First-principles data

| compound | system | functional | theoretical density [g/cm^3] | cohesive energy (E$_{coh}$) [eV/atom] | total DOS at the Fermi energy [per eV per atom] |
|---|---|---|---|---|---|
| B2 ScPd | treated as non-magnetic | DFT (r2SCAN) | 7.03 | 4.97 | 0.597 |